Li2O in P4_2/mnm | ωB97X | calculated direct band gap 10.03 eV